{"compound": "K2Li2MgZnTe4", "space_group": "Cm, #8", "method": "HSE", "computed band-gap energy [eV]": 2.01}